First-principles data

At the LAK level, Mg substituting for Li (MgLi) (site 2 of 2) in lithium tantalum niobium oxide Li2TaNbO6 in R3 (substituted fraction x = 1/8) (remark: doubtful: it includes the strain energy of another functional's geometry) shows a substitutional energy of 0.30 eV.
According to MACE-MPA-0+D3(BJ) (machine-learned potential), the (11-20) surface of wurtzite AlP in P63mc (3.9 Å film) has a surface energy per unit area of 0.95 J m⁻².
At the SevenNet-l3i5 (machine-learned potential) level, neutral antisite S on the Se sublattice (SSe) in Mo2S2SeTe in P3m1 (24-atom cell, chemical potentials of the pure elements) (remark: doubtful: it includes the strain energy of another functional's geometry) shows a defect formation energy of -0.27 eV.
According to SevenNet-l3i5 (machine-learned potential), Fe2Pt8Co5Ni in I-42m has a speed of sound (shear waves, polycrystal) of 1.816 km/s and a θD^el of 258.4 K.